At the DFT-PBEsol level, zincblende AlN containing substitutional Be (8.33 at.%, cation basis) and O (8.33 at.%, anion basis) (fully relaxed, single Al44Be4N44O4 SQS) (remark: not checked against measurements) shows an energy relative to the wurtzite phase of 40.0 meV per formula unit. At the optB88-vdW//rev-vdW-DF2 level, the loss of one H atom from adsorbed CH3O to the Ru(10-15) surface, leaving HCHO* and H* (remark: the same calculation in rev-vdW-DF2 missed its lab check) shows an activation barrier from the adsorbed reactant of 0.67 eV. According to HSE06 ΔSCF, a Si atom (bonded to 1 F at 1.57 Å and 3 O at 1.60 to 1.62 Å; bonded to the added F; 3.7 Å into the amorphous SiO2 from the interface at the Si face (0001) of 4H-SiC) at an O dangling bond (backed by one Si) with F in place of the O (charge 0; 3.3 Å into the amorphous SiO2 from the interface at the Si face (0001) of 4H-SiC) in a stack of SiO2 on the polar faces of 4H-SiC (remark: atoms' shifts narrowly missed their lab check; one small model of the interface; the frozen core made Si's shifts 12% too large in test molecules) has a core-level Si 2p binding-energy shift (relative to the same atom without the defect) of 0.74 eV. According to HSE06-D3//r2SCAN+rVV10, H2S adsorbed on a bare amorphous InGaZnO4 slab (0.86 intact molecules per nm²) (remark: not checked against measurements; one small patch, and a learned potential made the glass; at best metastable, as a reacted form is lower in r2SCAN+rVV10) has an adsorption energy (negative if bound) of -0.88 eV. At the PBE0-D3(BJ)//ωB97X-D3(BJ) level, the gas-phase dissociative electron attachment e⁻ + TMCTS → C4H15O4Si4⁻ (SMILES C[Si]1O[SiH](C)O[SiH](C)O[SiH](C)O1) + H (parent molecule: 2,4,6,8-tetramethylcyclotetrasiloxane) (remark: not checked against measurements) shows a thermochemical threshold energy at 0 K of 2.47 eV. At the HSE06 on r2SCAN+rVV10 geometries level, polar orthorhombic HfO2 (space group 29) with cation-site Ba at 9.38% and compensating O vacancies on 4.69% of the O sublattice (zero stress, single Hf29Ba3O61 SQS, homogeneous polarization switching via the tetragonal phase) (remark: not checked against measurements; a more distorted form of the stress-free polar phase is lower; the tetragonal structure is no minimum here, so the path may pass by others) shows a switching barrier of 53.5 meV per formula unit. According to r2SCAN+rVV10, Ge-doped monoclinic HfO2 (P21/c) with 25% of cation sites substituted (fully relaxed, single Hf24Ge8O64 SQS) (remark: not checked against measurements; the monoclinic phase is strongly distorted) has a shortest edge of the pseudocubic cell of 4.973 Å, a middle edge of the pseudocubic cell of 5.011 Å and a longest edge of the pseudocubic cell of 5.343 Å. According to RPBE//rev-vdW-DF2, an adlayer of NH on Si-terminated CoSi2(111) (1.12 nm² cell) (remark: not checked against measurements) has a mean formation energy per adsorbate (0.9 per nm², against NH3(g) and H2(g)) of 0.65 eV.